Computed values

We ran r²SCAN on the (775̄)/(1̄ 1̄ 11) asymmetric tilt interface between two fcc Cu grains in the Σ3 misorientation about [11̄0] (remark: may depend on the cell's size) and found that its min. Cu-Cu interatomic distance, d_min is 2.39 angstrom.